DFT results

| compound | symmetry | theory | remark | result |
|---|---|---|---|---|
| InAl7N5P3 | Pm | r²SCAN+D3(BJ) | - | hole mass (harmonic mean over directions) 0.485 m_e |
| RbNaSc2S4 | P-6m2, No. 187 | HLE17 | - | hole mass (harmonic mean over directions) 0.717 m_e |
| MgBeGe2As2P2 | C2 | DFT (PBEsol) | - | hole mass (harmonic mean over directions) 0.224 m_e; shear modulus (Hill average) 38.31 GPa; Young's modulus (Hill average) 97.43 GPa; highest zone-centre vibration of the computed cell 508.4 cm⁻¹; energy of mixing from MgBeGe2P4 and MgBeGe2As4 in the I-4 structure 3.875 meV/atom; Poisson's ratio (Hill average) 0.272 |
| Zn4Cd2Te5Se | Cm, No. 8 | DFT (PBEsol) | - | hole mass (harmonic mean over directions) 0.183 m_e; shear modulus (Hill average) 19.93 GPa; Young's modulus (Hill average) 52.55 GPa; highest zone-centre vibration of the computed cell 189.9 cm⁻¹; energy of mixing from Cd6Te5Se and Zn6Te5Se in the Cm structure 10.69 meV/atom; Poisson's ratio (Hill average) 0.318 |
| In5P4Sb | Imm2, No. 44 | LMBJ | - | hole mass (harmonic mean over directions) 0.353 m_e |
| LuH2Br | R-3m | optPBE-vdW | - | hole mass (harmonic mean over directions) 0.266 m_e; shear modulus (Hill average) 21.60 GPa; Young's modulus (Hill average) 54.48 GPa; elastic constant C11 130.1 GPa; elastic constant C12 36.12 GPa |
| In2S2Te | I4_1md, No. 109 | r²SCAN+D3(BJ) | doubtful | hole mass (harmonic mean over directions) 2.273 m_e |
| Sr2CaSe3 | P-3m1, No. 164 | SOGGA | - | hole mass (harmonic mean over directions) 0.383 m_e; shear modulus (Hill average) 30.70 GPa; Young's modulus (Hill average) 75.90 GPa; elastic constant C11 86.07 GPa; elastic constant C12 24.59 GPa |
| CsTlCuAgBr3Cl | P1, No. 1 | DFT (r2SCAN) | - | hole mass (harmonic mean over directions) 1.674 m_e; highest zone-centre vibration of the computed cell 370.0 cm⁻¹; energy of mixing from CsTlCu2Br3Cl and CsTlAg2Br3Cl in the P1 structure -5.634 meV/atom |
| Ge7SSe5Te | R3m, No. 160 | DFT (PBEsol) | - | hole mass (harmonic mean over directions) 0.252 m_e; shear modulus (Hill average) 32.81 GPa; Young's modulus (Hill average) 80.38 GPa; elastic constant C11 117.2 GPa; elastic constant C12 25.70 GPa |
| ZrHf2S3Se3 | P3m1, No. 156 | r²SCAN+rVV10 | - | hole mass (harmonic mean over directions) 0.318 m_e |
| Ga7NAs6 | R3, No. 146 | DFT (PBEsol) | doubtful: the gap is so narrow that the bands may be inverted | hole mass (harmonic mean over directions) 0.056 m_e |
| Mg3CdZn4Te8 | P3m1 | DFT (r2SCAN) | - | hole mass (harmonic mean over directions) 0.398 m_e |
| Ca2In3GaTe8 | Pm, No. 6 | DFT-LDA | - | hole mass (harmonic mean over directions) 0.487 m_e |
| Fr2CsK3Cl6 | C2/m | DFT (r2SCAN) | doubtful | hole mass (harmonic mean over directions) 1.752 m_e |
| Sr4PbTe3Se2 | Cm, No. 8 | DFT (r2SCAN) | - | hole mass (harmonic mean over directions) 0.293 m_e; highest zone-centre vibration of the computed cell 147.9 cm⁻¹; energy of mixing from Sr4PbSe5 and Sr4PbTe5 in the I4/m structure 19.39 meV/atom |
| RbZnSb | P-6m2, No. 187 | TASK | - | hole mass (harmonic mean over directions) 0.153 m_e |
| Zn4As2IBr | I-4, No. 82 | r²SCAN+D3(BJ) | - | hole mass (harmonic mean over directions) 0.601 m_e; highest zone-centre vibration of the computed cell 301.6 cm⁻¹; energy of mixing from Zn2AsBr and Zn2AsI in the I-42d structure 5.040 meV/atom |
| Lu2AlGaW2O12 | P-3, No. 147 | DFT (r2SCAN) | doubtful | hole mass (harmonic mean over directions) 2.224 m_e |
| NaLuSb2O6 | R3, No. 146 | WC | doubtful: it relaxed to a cell whose proportions differ from the given one's by over 8% | hole mass (harmonic mean over directions) 1.538 m_e |
| Zn4AlGa3O10 | Fmm2 | DFT-LDA | - | hole mass (harmonic mean over directions) 2.772 m_e |
| CsLaSeTe | R3m, No. 160 | DFT-LDA | - | hole mass (harmonic mean over directions) 0.519 m_e |
| Cd2ZnSeTe2 | I-4m2, No. 119 | DFT-LDA | - | hole mass (harmonic mean over directions) 0.137 m_e; shear modulus (Hill average) 18.73 GPa; Young's modulus (Hill average) 50.15 GPa; elastic constant C11 82.16 GPa; elastic constant C12 29.27 GPa |
| Al2Ga2S5Se | C2, No. 5 | DFT (r2SCAN) | - | hole mass (harmonic mean over directions) 0.652 m_e |